First-principles data

formula & space group & theory & remark & B/G & P-wave velocity VP [km s⁻¹] & S-wave velocity VS [km s⁻¹] & average sound speed v_avg [km s⁻¹] & Debye temp. [K] & amorphous limit of the lattice thermal conductivity [W/mK] \\
\hline
Fe1 Mg2 O11 V3 & P-1 & r²SCAN+U & - & 2.76 & 7.28 & 3.60 & 4.04 & 524 & 1.5 \\
As4 Rh4 Sc3 & Immm & r2SCAN & metallic, and in good metals electrons carry most of the heat & 2.30 & 5.67 & 2.98 & 3.33 & 390 & 1.0 \\
Al5 Ti6 Zn1 & Cmmm & r2SCAN & metallic, and in good metals electrons carry most of the heat & 1.57 & 7.08 & 4.15 & 4.61 & 544 & 1.3 \\
C14H12BrNO & P-1 & r²SCAN+rVV10 & - & 2.42 & 3.42 & 1.76 & 1.97 & 276 & 0.85 \\
F3 Fe2 O1 & Amm2 & r²SCAN+U & - & 2.86 & 6.67 & 3.26 & 3.66 & 482 & 1.4 \\
Y4AuC2S & P-6m2 & r2SCAN & metallic, and in good metals electrons carry most of the heat & 1.90 & 5.23 & 2.91 & 3.24 & 356 & 0.84 \\
Ca2Pd2Bi & Immm & r2SCAN & metallic, and in good metals electrons carry most of the heat & 3.14 & 3.65 & 1.73 & 1.94 & 202 & 0.48 \\
Sr2NiAuP2 & P-6m2 & r2SCAN & metallic, and in good metals electrons carry most of the heat & 1.90 & 4.57 & 2.55 & 2.84 & 303 & 0.69 \\